{"formula": "hexagonal La5Ru19P12", "sg": "P-62m", "case": "(21-30) face, outermost layer LaRu, subsurface RuP and, on the other side, outermost layer LaP, subsurface Ru", "xc": "DFT (r2SCAN)", "mean surface energy γ [J/m²]": 1.92, "average tensile surface stress (τ11 + τ22)/2 [N/m]": 1.2}
{"formula": "BiNi2SnO6", "sg": "R3", "case": "(0001) surface, ending in Bi over 3 O and, on the other side, ending in Ni over 3 O and Sn", "xc": "DFT (r2SCAN)", "mean surface energy γ [J/m²]": 0.62, "average tensile surface stress (τ11 + τ22)/2 [N/m]": 1.8}
{"formula": "ScMgPd2Ga2", "sg": "P-3m1", "case": "(0001) surface, ending in Mg over PdGa and, on the other side, ending in PdGa over Sc", "xc": "DFT (r2SCAN)", "mean surface energy γ [J/m²]": 1.03, "average tensile surface stress (τ11 + τ22)/2 [N/m]": 0.5}
{"formula": "cubic Zr6AuBi", "sg": "Pm-3", "case": "(1 0 0) face, outermost layer Zr, subsurface Zr2Au and, on the other side, outermost layer Zr2Bi, subsurface Zr", "xc": "DFT (r2SCAN)", "mean surface energy γ [J/m²]": 1.58, "average tensile surface stress (τ11 + τ22)/2 [N/m]": 1.9}